The (010) facet of β-zirconium monosilicide in Cmcm, no. 63 (19.9 Å thick) was studied in PBE+SOC, where its calculated bandgap energy equals 0.00 eV. Measurements on bulk ZrSi (phase not stated) find a band gap of 0 eV (metallic, no gap).
In2GaAsP2 in P4mm, no. 99 was studied in GGA-PBEsol (remark: doubtful: it includes the strain energy of another functional's geometry), where its ΔH_mix relative to In3AsP2 (P4mm) and Ga3AsP2 (P4mm) equals 46.27 meV/atom.
Within optB88-vdW, the (110) surface of Ti4AgCu in P4/mmm (6.2 Å film) (remark: doubtful: it includes the strain energy of another functional's geometry) is found to have a surface energy σ of 2.08 J m-2.
Within HSE, KCuH3 in I4/mcm, no. 140 (remark: doubtful: the step to a band edge, which was taken from another method's bands, may not hold here) is found to have a calculated gap between the highest occupied and lowest unoccupied levels of 0.000 eV.
Within r²SCAN, CsRbSnCl6 in F-43m, no. 216 is found to have a static relative permittivity of 6.2.
A neutral interstitial H atom (H_i) in LaCuOS (lanthanum copper oxysulfide) in P4/nmm, no. 129 (+1% biaxial (001) strain, 32-atom supercell, elemental reference states) was studied in PET-OMat-S (machine-learned potential), where its formation energy E_f equals 1.44 eV.
ordered Na0.5Li0.5Ta0.5Nb0.5O3 in R3, no. 146 was studied in rSCAN (remark: doubtful: it includes the strain energy of another functional's geometry), where its ΔH_mix relative to NaLiNb2O6 (R3) and NaLiTa2O6 (R3) equals 3.065 meV/atom.
Within PBE+D3(BJ), a sheet of Be3ZnSi4C4S4 is found to have a calculated bandgap energy of 0.20 eV.
InGa3Al2N6 in P3m1, no. 156 was studied in MACE-MPA-0 (machine-learned potential), where its VRH shear modulus G equals 91.06 GPa, its Young's modulus (Voigt–Reuss–Hill average) equals 229.1 GPa, its C11 equals 297.5 GPa, its C12 equals 105.7 GPa, its C13 equals 70.68 GPa and its C33 equals 331.6 GPa.
Within vdW-DF-cx, substitutional Sn on the Si site (SnSi) in Ta2Si (ditantalum silicide) in I4/mcm, no. 140 (with 25% tin) is found to have a DOS near EF (about ±0.4 eV) of 0.601 states/eV per atom.
Within r²SCAN, a neutral Ga self-interstitial (Ga_i) in ordered In0.5Ga0.5AlSe3 in P1, no. 1 (30-atom supercell, referenced to the pure elements) (remark: doubtful: it includes the strain energy of another functional's geometry) is found to have a formation energy E_f of 1.59 eV.
ordered Mg0.25Cd0.75O in Pm-3m, no. 221 was studied in GGA-PBE (remark: doubtful: it includes the strain energy of another functional's geometry), where its ΔH_mix relative to MgO (Fm-3m) and CdO (Fm-3m) equals 90.06 meV/atom.